Calculated properties

1. Ni-Rh-Zn compound NiRh$_4$Zn$_5$ (P4/mmm, No. 123): DFT-r2SCAN superconducting temperature at other mu star (0.10) 0.00 K, superconducting temperature at other mu star (0.16) 0.00 K
2. lanthanum ruthenium germanide LaRu$_2$Ge$_2$ (I4/mmm, No. 139): DFT-r2SCAN superconducting temperature at other mu star (0.10) 0.00 K, superconducting temperature at other mu star (0.16) 0.00 K